First-principles data

At the LDA level, the polar Pca2₁ phase of Hf0.5Zr0.5O2 with 3.12 cat.% Ba and compensating vacancies on 1.56% of O sites (zero external stress, single Zr16Hf15BaO63 SQS cell, lowest-lying free (unconstrained) switching path found, 32-f.u. cell) (remark: not checked against measurements) shows a switching barrier of 50.8 meV per formula unit.

At the PBEsol level, Zr3Cu4Ge2 [P-62m, #189] (r2SCAN-optimized geometry) shows a product ρλ of resistivity and mean free path (constant mean free path, along a) of 33.7 ×10⁻¹⁶ Ω m², a product ρλ of resistivity and mean free path (constant mean free path, along c) of 35.5 ×10⁻¹⁶ Ω m² and a product ρλ of resistivity and mean free path (constant mean free path, from the conductivity's mean over directions) of 34.3 ×10⁻¹⁶ Ω m².

According to r²SCAN, an O atom (bonded to 1 Ga and 3 Zn; to 1 Ga and 2 Zn without the defect; 2.78 Å from the defect) at an O vacancy (charge +2; the missing O was bonded to 1 In and 3 Zn; nearest metals Zn at 2.1 Å, In at 2.2 Å, Zn at 2.7 Å, Zn at 2.8 Å and Ga at 3.3 Å) in InGaZnO4 (amorphous, low density, 5.53 g/cm³) (remark: such values missed their lab check; a learned potential made the glass) has a quadrupole coupling C_Q of ¹⁷O of 2.58 MHz and a field-gradient asymmetry η of 0.43.

At the PBEsol on r2SCAN+rVV10 geometries level, a freestanding (10-10)-oriented film of wurtzite GaN (P63mc, 6 cation layers thick) (without adsorbed species) (remark: not checked against measurements) shows a surface energy (mean of both faces) of 1.8 J/m2, an energy relative to the bulk wurtzite (P63mc) phase of 304.4 meV per cation and a magnitude of the difference between its faces' vacuum levels of 0.00 eV.

At the r2SCAN+rVV10//rev-vdW-DF2 level, the elementary step CH2NH* → CHNH* + H* at the N/Ti-terminated (100) surface of TiN (remark: the same calculation in rev-vdW-DF2 missed its lab check) shows an activation barrier from the adsorbed reactant of 1.12 eV and an energy of the transition state relative to the gas-phase reactant of -0.02 eV.

At the B2GP-PLYP-D3(BJ)//ωB97X-D3(BJ) level, gaseous MoF(OH) (name: fluoro(hydroxo)molybdenum) (remark: not checked against measurements; a ground state's spin is unsure) shows an adiabatic electron affinity of 0.93 eV and an anion vertical detachment energy of 1.53 eV.

According to PBEsol ΔSCF on r2SCAN+rVV10 geometries, a Hf atom (in C9H23HfN2O; bonded to O and 2 N, and to 2 O of the surface) of the adsorbed product of the step O-Hf(NEtMe)3* + iPrOH → O-Hf(NEtMe)2(OiPr)* + HNEtMe (earlier: Hf(NEtMe)4 binds at O-H and loses NEtMe as HNEtMe) on (101) surface of α-cristobalite SiO2 with a single-silanol density of 4.9 nm⁻² (θ = 0.61 nm⁻²) (remark: its lab check passed, but had no case like this; its calibration, in a metal, may not carry over; the product may have lower forms; less sure for a transition metal in a compound) has a core-level Hf 4f7/2 binding energy (from the vacuum level of the adsorbate-free surface, calibrated to one measured line) of 20.79 eV.

According to transition-state theory on RPBE with PBEsol's prefactor, a single Ru adatom at an A step (with a square microfacet), with Cu in every third site of its edge, of Ru(0001) (remark: the same calculation in r2SCAN+rVV10 missed its lab check on barriers; the added element's arrangement is assumed) has a rate per path of descending the step by a hop (25 °C) of 0.0026 s⁻¹, a rate per path of descending the step by a hop (100 °C) of 2.7 s⁻¹, a rate per path of descending the step by a hop (250 °C) of 7300 s⁻¹ and a rate per path of descending the step by a hop (400 °C) of 590000 s⁻¹.

According to ωB97M-V//r2SCAN+rVV10, the etch step *Al + *OH + HF(g) → *Al-F + H2O(g) (HF turning OH into H2O) on hydroxylated α-Al2O3(0001), with 5.1 terminal OH and 5.1 bridging OH per nm² (1.37 nm² cell) (remark: not checked against measurements) has an adsorption energy before reaction (negative if bound) of -0.80 eV, a reaction energy (from the separated reactants to the separated products) of -0.50 eV, a reaction energy (from the separated reactants to the adsorbed products, before desorption) of -1.41 eV and a desorption energy of the gaseous product of 0.91 eV.

According to optB88-vdW//rev-vdW-DF2, Al(N(CH3)2)2(CH3) adsorbed on Al-terminated γ-TiAl(110) (remark: the same calculation in rev-vdW-DF2 missed its lab check) has an adsorption energy (negative if bound) of -2.69 eV and a formation energy (against Al(s), CH4(g), NH3(g) and H2(g)) of 0.93 eV.

According to r2SCAN+rVV10, a surface Si atom (bonded to 3 Si, and to B of the adsorbate; 0.3 Å below the adsorbate-free surface's top heavy atom) beside reacted BCl3 (split into BCl2 (on Si) and Cl (on Si)) on adsorbate-free Si(100) with buckled Si-Si dimers in a p(2×2) arrangement (θ = 0.85 nm⁻²) (remark: other products may be lower) has a shortest bond length Si-Si of 2.35 Å, a longest bond length Si-Si of 2.42 Å and a bond length Si-B (to the adsorbate) of 2.00 Å.

According to HSE06-D3(BJ)//r2SCAN+rVV10, the etch step *Hf + *NH2 + HF(g) + NH3(g) → *Hf-F + NH3(g) + NH3(g) (HF turning NH2 into NH3, with NH3 as the proton's relay) on aminated m-HfO2(001) with 3.8 bridging NH2 and 3.8 bridging OH per nm² (1.06 nm² surface cell) (remark: not checked against measurements; the surface is metastable, as it has a lower form) has a co-adsorption energy of both molecules before reaction (negative if bound) of -1.24 eV, a reaction energy (from the separated reactants to the separated products) of -0.21 eV, a reaction energy (from the separated reactants to the separated products, at the best site found) of -0.94 eV and a reaction energy (from the separated reactants to the adsorbed products, before desorption) of -1.83 eV.

At the RPA@PBEsol//r2SCAN+rVV10 level, NH2 adsorbed on bare C54-TiSi2(001) (coverage 0.64 per nm², intact) (remark: not checked against measurements; the thin slab distorts; the surface is metastable, as it has a lower form) shows an adsorption energy (negative if bound) of -3.50 eV.

According to transition-state theory with Eckart tunneling on PBE0-D3(BJ)//ωB97X-D3(BJ), the gas-phase reaction Hf(CH3)2Cp2 + SiH3OH → Hf(OSiH3)(CH3)Cp2 + CH4 (second reactant: a molecular model of a lone silanol, in its smallest model; surface modeled: silica) (remark: not checked against measurements) has a log10 of the rate constant in cm³ molecule⁻¹ s⁻¹ (100 °C, high-pressure limit) of -18.1, a log10 of the rate constant in cm³ molecule⁻¹ s⁻¹ (200 °C, high-pressure limit) of -17.7, a log10 of the rate constant in cm³ molecule⁻¹ s⁻¹ (300 °C, high-pressure limit) of -17.4 and a log10 of the rate constant in cm³ molecule⁻¹ s⁻¹ (400 °C, high-pressure limit) of -17.2.

According to transition-state theory on r2SCAN+rVV10, the reaction O-H* + SiMe3(NMe2) → O-SiMe3* + HNMe2 (SiMe3(NMe2) = (dimethylamino)trimethylsilane) on hydroxylated rutile SnO2(110), with 4.7 terminal OH and 4.7 bridging OH per nm² (1.29 nm² cell, gas at 10 Pa) (remark: this method missed its lab check on sticking probabilities; a lower path may exist; a lower, reacted state exists; sensitive to the slab's thickness) has a Arrhenius activation energy of the reaction from the adsorbed state (250 °C) of 0.80 eV, a log10 of the prefactor of the reaction from the adsorbed state in s⁻¹ (250 °C) of 11.3, a log10 of the rate constant of the reaction from the adsorbed state in s⁻¹ (250 °C) of 3.6, a log10 of the reverse rate constant in s⁻¹ (250 °C) of 3.0 and a log10 of the reaction probability per collision (250 °C) of -7.5.

At the transition-state theory on r2SCAN+rVV10 level, the reaction O-H* + Ru(EtCp)2 → O-Ru(EtCp)* + EtCpH (Ru(EtCp)2 = bis(ethylcyclopentadienyl)ruthenium) on hydroxylated monoclinic ZrO2(-111), with 4.5 bridging OH per nm² (1.33 nm² cell, gas at 10 Pa) (remark: this method missed its lab check on sticking probabilities) shows a Arrhenius activation energy of the reaction from the adsorbed state (250 °C) of 1.81 eV, a log10 of the prefactor of the reaction from the adsorbed state in s⁻¹ (250 °C) of 12.0, a log10 of the rate constant of the reaction from the adsorbed state in s⁻¹ (250 °C) of -5.4, a log10 of the reverse rate constant in s⁻¹ (250 °C) of 8.1 and a log10 of the reaction probability per collision (250 °C) of -13.8.

At the optB88-vdW//rev-vdW-DF2 level, the reaction 2 Al(CH3)3(g) + 5 MoO2Br2(g) → Mo(s) + 4 MoOBr2(g) + 2 AlBr(g) + 6 CO(g) + 9 H2(g) (remark: this method missed its lab check, putting depositions too far uphill) shows an electronic reaction energy of 19.89 eV, a reaction free energy with each gas at 1 bar (200 °C) of 9.00 eV, a reaction free energy with each gas at 1 bar (300 °C) of 7.12 eV and a reaction free energy with each gas at 1 bar (400 °C) of 5.23 eV.

At the HSE06 level, a Si dangling bond back-bonded to three Si atoms near the Al2O3/Si(001) interface (interface 1 (Al2O3 on the upper Si(001) face), 0.9 Å into the Si) (remark: one site in one model; this method missed its lab check) shows an isotropic Si-29 hyperfine coupling of the atom with the most spin (charge state 0) of -177.2 MHz.

According to HSE06 on r2SCAN geometries, an O atom (of a hydroxyl; neighbours In at 2.17 Å (which has 5 O), In at 2.32 Å (6 O), In at 2.43 Å (5 O); H at 0.977 Å; 0.98 Å from the defect) at an O vacancy holding two H (charge +2; as one H on metal and a hydroxyl; the missing O was bonded to 3 In; nearest metals In at 2.1 Å, In at 2.5 Å, Zn at 2.8 Å, In at 2.9 Å and Zn at 3.4 Å) in amorphous multicomponent oxide with In, Ga and Zn cations in a mole ratio of 4:2:3 (remark: such values missed their lab check; a learned potential made the glass) has a quadrupole coupling C_Q of ¹⁷O of -5.79 MHz and a field-gradient asymmetry η of 0.69.

According to rev-vdW-DF2//r2SCAN+rVV10, the reaction NH3(g) → NH2* + H* (dissociative adsorption) at the two atoms of one dimer (bare Ge and bare Ge) on otherwise H-terminated Ge(001)-(2×1) (2.56 nm² surface cell) (remark: r2SCAN+rVV10 missed its lab check on barriers) has an activation barrier (from the adsorbed state) of 1.27 eV, a transition-state energy (relative to the separated reactants) of 0.29 eV and a reverse barrier of 1.06 eV.

At the harmonic transition-state theory on r2SCAN+rVV10//rev-vdW-DF2 level, CHNC* decomposition to CH* + CN* on an Si-terminated IrSi(011) slab with axes labelled so that b < a < c (remark: the same calculation in rev-vdW-DF2 missed its lab check on barriers) shows a log10 of the forward rate constant in s⁻¹ (200 °C) of 2.2, a log10 of the forward rate constant in s⁻¹ (300 °C) of 4.1, a log10 of the forward rate constant in s⁻¹ (400 °C) of 5.4 and a log10 of the backward rate constant in s⁻¹ (300 °C, per site at unit coverages) of 6.6.

According to r²SCAN, a Zn atom (bonded to 4 O at 1.94 to 2.05 Å) in amorphous multicomponent oxide with In, Ga and Zn cations in a mole ratio of 1:1:2 (sample 1, generated by quenching, no defect introduced) (remark: such values missed their lab check; a learned potential made the glass) has a quadrupole coupling C_Q of ⁶⁷Zn of 18.0 MHz and a field-gradient asymmetry η of 0.18.

At the LDA level, wurtzite ZnO with 16.7% Cd on the cation sublattice (fully relaxed, single Zn40Cd8O48 SQS, single domain) (remark: not checked against measurements; the gap is narrow, which makes responses unsure) shows a piezoelectric constant e33 of 1.39 C/m², a piezoelectric constant e31 of -0.70 C/m², a piezoelectric constant e15 of -0.55 C/m² and a piezoelectric constant e31,f of a clamped film of -1.48 C/m².

According to TASK on r2SCAN+rVV10 geometries, a shorted capacitor of tetragonal (P4mm) PbTiO3 (001) between Ir-ended IrAl(001) electrodes (17 cation planes thick, ending in TiO2, CsCl-type IrAl strained to fit the film, abrupt single-domain model) (remark: the same calculation in r2SCAN+rVV10 missed its lab check; the electrode is strained by up to 8.3%; carriers spilled into the film in r2SCAN+rVV10, so barriers and fields reflect a pinned band edge, not the interface; includes any change in the interface's bonding) has a change in the electron barrier on polarization switching (pointing away from the electrode minus toward it) of 1.10 eV.

At the ωB97M-V/C-PCM//B3LYP-D4 level, the aqueous cleavage of the Si-C bond of Si(OH)3-CH3 (a cluster model of a low-k organosilicate) by water (helped by ethylenediamine) (3 further explicit waters, etchant at 1 mol/L, associative path) (remark: this method missed its lab check; the change with temperature is unreliable) shows a log10 of the Eyring rate per bond in s⁻¹ (80 °C, 1 mol/L of etchant) of -11.0.

At the r²SCAN level, a Zn atom (bonded to 5 O; to 4 O without the defect; 2.70 Å from the defect) at interstitial H (charge +1; as a hydroxyl; nearest metals Ga at 2.3 Å, Zn at 2.4 Å, Zn at 2.7 Å, Zn at 2.7 Å and Ga at 3.2 Å) in amorphous multicomponent oxide with In, Ga and Zn cations in a mole ratio of 1:3:2 (remark: such values missed their lab check; a learned potential made the glass) shows a quadrupole coupling C_Q of ⁶⁷Zn of 14.3 MHz and a field-gradient asymmetry η of 0.57.

At the r²SCAN level, fcc Cu(100) with a p(1×1) O overlayer at 1 ML coverage (primitive 2D unit cell of the surface) (remark: the layer's order was imposed) shows a mean Cu-O bond length between added atoms and the substrate of 1.85 Å.

At the r²SCAN level, P substituting for Ni at the coincidence interface of NiAl(110) with Ta-terminated WC-type TaN(0001) (substituting on the most open Ni site, one solute atom per 1.51 nm², matched at 13:20 surface cells, rotated by 16.1°, TaN strained by 1.5% and -0.6%) (remark: not checked against measurements; an idealized interface, with no sites tried inside the TaN) shows a segregation energy from a substitutional site in bulk NiAl (negative if bound) of -1.56 eV.

At the PBEsol at r2SCAN's lattice level, a H interstitial defect (H_i) in zincite (ZnO) (charge +1, C3v symmetry, local vibrational mode: the 2nd highest of 3, a bend or wag of H across its bond to O, 2-fold degenerate) shows a harmonic wavenumber of 634 cm-1.

According to ωB97M-V//ωB97X-D3(BJ), the gas-phase dissociation RuEt(CO) → RuEt + CO (remark: not checked against measurements; a species has a lower, rearranged form) has a bond dissociation energy at 0 K of 2.17 eV.

At the r²SCAN level, NiAl [Pm-3m, #221] (under uniaxial tension along [110], all other stress components relaxed) (remark: past the first instability in r2SCAN) shows a volume change (at 25% tensile strain) of 15.8 % and a volume change (at 27.5% tensile strain) of 17.6 %.

At the B2GP-PLYP-D3(BJ)//ωB97X-D3(BJ) level, the gas-phase dissociative ionization e⁻ + SnH3(OH) → SnH2(OH)⁺ + H + 2 e⁻ (remark: not checked against measurements) shows a thermochemical threshold energy at 0 K of 10.51 eV.